formula, case, theory, remark, "core-level Ru 3d5/2 binding energy (from the Fermi level, calibrated to one measured line) [eV]", core-level Ru 3d5/2 binding-energy shift (relative to the substrate's own line) [eV], initial-state part of the Ru 3d5/2 shift (relative to the substrate's own line) [eV], final-state (screening) part of the Ru 3d5/2 shift (relative to the substrate's own line) [eV]
clean Ru(0001), "surface Ru atom (bonded to H and 9 Ru; level with the adsorbate-free surface's top heavy atom; one of 2 alike) beside the adsorbed product of the step Et* → CH2=CH2* + H* (earlier: Et is adsorbed alone), areal coverage of 0.99 per square nanometer", r²SCAN ΔSCF on r²SCAN+rVV10 geometries, the product may have lower forms, 279.65, -0.34, -0.27, -0.07